Simulation summary

Crystal  Symmetry  Method  Result
Ba3Ti2NbO9  P-3m1  r2SCAN+U  Ti–O nearest-neighbor distance 1.99 angstrom; Nb–O nearest-neighbor distance 2.02 angstrom; Ba–O nearest-neighbor distance 2.84 angstrom
trigonal HgGeTeO₆  P312  r²SCAN  Ge–O nearest-neighbor distance 1.90 angstrom; Te–O nearest-neighbor distance 1.93 angstrom; Hg–O nearest-neighbor distance 2.39 angstrom
tetragonal intermetallic Nb₁₄FePt  P4/mmm  r²SCAN  Nb–Fe nearest-neighbor distance 2.79 angstrom; NN Nb–Nb separation 2.81 angstrom; Nb–Pt nearest-neighbor distance 2.84 angstrom
ScCu4Ga2  R-3m  r²SCAN  Cu–Ga nearest-neighbor distance 2.43 angstrom; NN Cu–Cu separation 2.47 angstrom; Sc–Ga nearest-neighbor distance 2.85 angstrom
SrPtAuGa2  P4/nmm  r²SCAN  Pt–Ga nearest-neighbor distance 2.48 angstrom; Au–Ga nearest-neighbor distance 2.63 angstrom; Sr–Ga nearest-neighbor distance 3.38 angstrom
In2SnSe5  P1  r2SCAN+rVV10  In–Se nearest-neighbor distance 2.49 angstrom; Sn–Se nearest-neighbor distance 2.49 angstrom
Sc2FeAl  P4/mmm  r²SCAN  Sc–Fe nearest-neighbor distance 2.77 angstrom; Sc–Al nearest-neighbor distance 2.97 angstrom
orthorhombic Mg₂PSe  Cmmm  r²SCAN  NN P–P separation 2.19 angstrom; Mg–P nearest-neighbor distance 2.46 angstrom; Mg–Se nearest-neighbor distance 2.61 angstrom
cubic radium lutetium ruthenium oxide (Ra₂LuRuO₆)  Fm3̄m  r²SCAN  Ru–O nearest-neighbor distance 1.98 angstrom; Lu–O nearest-neighbor distance 2.21 angstrom; Ra–O nearest-neighbor distance 2.96 angstrom
monoclinic sodium lithium cerium selenide (NaLiCeSe₃)  P2₁/m  r2SCAN+rVV10  Li–Se nearest-neighbor distance 2.70 angstrom; Ce–Se nearest-neighbor distance 2.72 angstrom; Na–Se nearest-neighbor distance 2.92 angstrom
orthorhombic cerium rhodium silicide (Ce₃Rh₄Si₄)  Immm  r²SCAN  NN Si–Si separation 2.36 angstrom; Rh–Si nearest-neighbor distance 2.38 angstrom; Ce–Si nearest-neighbor distance 3.10 angstrom
orthorhombic thallium yttrium zinc selenide (TlYZnSe₃)  Cmcm  r2SCAN+rVV10  Zn–Se nearest-neighbor distance 2.43 angstrom; Y–Se nearest-neighbor distance 2.86 angstrom; Tl–Se nearest-neighbor distance 3.33 angstrom
orthorhombic intermetallic NiPt₂  Cmcm  r²SCAN  Ni–Pt nearest-neighbor distance 2.63 angstrom
orthorhombic CrThO₄(IO₃)₂  P2₁2₁2₁  r²SCAN  Cr–O nearest-neighbor distance 1.62 angstrom; I–O nearest-neighbor distance 1.80 angstrom; Th–O nearest-neighbor distance 2.36 angstrom
Rb6ZnO4  P63mc  r²SCAN  Zn–O nearest-neighbor distance 2.02 angstrom; Rb–O nearest-neighbor distance 2.73 angstrom
La2S3  Ia-3  r2SCAN+rVV10  La–S nearest-neighbor distance 2.87 angstrom
CsFeAsF6  C2  r2SCAN+U  As–F nearest-neighbor distance 1.81 angstrom; Fe–F nearest-neighbor distance 1.92 angstrom; Cs–F nearest-neighbor distance 2.95 angstrom
C15 YbRh₂  -  r²SCAN  NN Rh–Rh separation 2.64 angstrom; Yb–Rh nearest-neighbor distance 3.09 angstrom
rhombohedral CsAlSbH  R3m  r2SCAN+rVV10  Al–H nearest-neighbor distance 1.65 angstrom; Al–Sb nearest-neighbor distance 2.70 angstrom; Cs–H nearest-neighbor distance 2.93 angstrom
rhombohedral Ag₃TeSe  R32  r²SCAN  Ag–Se nearest-neighbor distance 2.72 angstrom; Ag–Te nearest-neighbor distance 2.91 angstrom
ZnGaSn2  R3m  r²SCAN  Zn–Ga nearest-neighbor distance 2.81 angstrom; Zn–Sn nearest-neighbor distance 2.83 angstrom
orthorhombic intermetallic ZrTiRh  Imma  r²SCAN  Ti–Rh nearest-neighbor distance 2.61 angstrom; Zr–Rh nearest-neighbor distance 2.92 angstrom
K2UTcO6  Fm-3m  r²SCAN  Tc–O nearest-neighbor distance 2.01 angstrom; U–O nearest-neighbor distance 2.09 angstrom; K–O nearest-neighbor distance 2.90 angstrom
orthorhombic intermetallic Ca₃Zn₂In₉  Immm  r²SCAN  Zn–In nearest-neighbor distance 2.86 angstrom; NN In–In separation 2.88 angstrom; Ca–Zn nearest-neighbor distance 3.27 angstrom; Ca–In nearest-neighbor distance 3.36 angstrom